{"compound": "InAl2As3", "space_group": "P3m1", "method": "LDA", "isotropic shear modulus μ (Hill approximation) [GPa]": 35.68, "Hill-averaged Young's modulus [GPa]": 91.39, "elastic stiffness constant C11 [GPa]": 123.6, "elastic stiffness constant C12 [GPa]": 45.43, "elastic stiffness constant C13 [GPa]": 38.17}